DFT results

B-diniobium pentoxide (C2/c, #15), Rh-on-Nb substitution
functional: r2SCAN meta-GGA
rhodium Bader net charge at a total defect charge of +2: 2.05 e
rhodium Bader net charge at a total defect charge of +1: 2.02 e
rhodium Bader net charge at a total defect charge of 0: 1.91 e
rhodium Bader net charge at a total defect charge of -1: 1.77 e
rhodium Bader net charge at a total defect charge of -2: 1.57 e

a-InGaZnO$_{4}$ terminated by OH at an areal density of 6.9 nm⁻², band of the O-H stretch of OH bonded to Ga and W (one mode per cell) at the reacting site after the step O-WF5* + H2O → O-WF4(OH)* + HF (earlier: WF6 binds at O-H and loses F as HF), slab model with a cell area of 1.2 nm²
functional: rev-vdW-DF2
remark: one small patch, and a learned potential made the glass; the product may have lower forms
d$_{avg}$ of the bonds involved in the stretching mode: 0.974 angstrom

a-GaZnO (Ga:Zn = 1:5), O atom (neighbours Zn at 1.92 Å (which has 4 O), Zn at 1.94 Å (4 O), Zn at 1.99 Å (4 O), Zn at 2.03 Å (4 O)), undefected host, quenched structure no. 6, broadening width 1 eV, energies corrected to reproduce the experimental peak in ZnO
functional: r²SCAN with a full core hole
remark: such values missed their lab check; a learned potential made the glass
O K-edge onset energy (σ = 0.25 Mb): 532.47 eV
center of mass of the O K-edge XAS spectrum between 528 and 548 eV: 538.42 eV
O K-edge NEXAFS peak position (1st of 3): 534.8 eV
absorption peak position E$_{peak}$ at the O K edge (peak 2 of 3): 537.0 eV
position of the 3rd of 3 oxygen K-edge X-ray absorption peaks: 542.5 eV

As dangling-bond defect (two Ga back bonds) in the near-interface region of the Al$_{2}$O$_{3}$/GaAs(001) stack with As-terminated GaAs, 0.7 Å into the GaAs from interface 1, the upper As-terminated (001) face of GaAs against Al2O3, total charge 0, reaction: among the atoms of As• + HCl, a step that breaks Cl-H and forms As-H and Al-Cl
functional: r²SCAN+rVV10
remark: one path at one site in one model; not checked against measurements
ΔE$_{IS}$ vs. DB⁰ + HCl(g): 0.27 eV

H_O (one H on an O site) in amorphous In-Al-Zn oxide with In:Al:Zn = 3:1:2, site-averaged value
functional: HSE06 (relaxed in HSE06) + transition-state theory with r²SCAN prefactors
remark: a learned potential made the glass; not checked against measurements; in r2SCAN it would probably ionise first at some sites
log₁₀ Γ (Γ in s⁻¹), minimum-barrier H hop between metal sites, charge +1, T = 100 °C: -5.0
log₁₀ Γ (Γ in s⁻¹), minimum-barrier H hop between metal sites, charge +1, T = 250 °C: 0.3
log₁₀ Γ (Γ in s⁻¹), minimum-barrier H hop between metal sites, charge +1, T = 400 °C: 3.2

F-43m BP with [C_P] = 2.7×10²¹ cm⁻³ (6.25% of P sites), neutral dopants on a regular lattice, r2SCAN cell of the dopant-free crystal, SOC off
functional: LAK on r²SCAN geometries
remark: not checked against measurements
Fermi level position below the valence band maximum: 0.552 eV
E$_{C}$ − E$_{F}$: 2.329 eV

HfO$_{2}$:In (Pca2₁, 6.25% cation-site substitution, 1.56% of O sites vacant for charge balance), biaxially strained (-2%) (111) film, single Hf$_{30}$In$_{2}$O$_{63}$ SQS, coherent polarization reversal through the tetragonal structure
functional: DFT-LDA
remark: not checked against measurements; the tetragonal structure is distorted
ΔE$_{sw}$ (switching barrier): 47.0 meV per formula unit
end-point energy difference of the switching path (final minus initial) at fixed dopant arrangement: 5.2 meV per formula unit
spontaneous polarization P$_{s}$ (half the switched charge along c): 55.5 μC cm⁻²

a-SiO$_{2}$ terminated by OH at an areal density of 4.1 nm⁻², band of the bend of OH bonded to Si (mixed with the Si-O stretch of OH bonded to Si; the 2nd highest in wavenumber of 3 such; one mode per cell) at the reacting site before the step O-H* + O-Hf(OH)3* → (O)2Hf(OH)2* + H2O (earlier: HfCl4 binds at O-H and loses Cl as HCl, then H2O replaces the grafted group's Cl with OH, releasing HCl (three times)), slab model with a cell area of 1.5 nm²
functional: r²SCAN+rVV10
remark: such values missed their lab check in r2SCAN+rVV10; one small patch, and a learned potential made the glass
harmonic frequency: 1032 cm⁻¹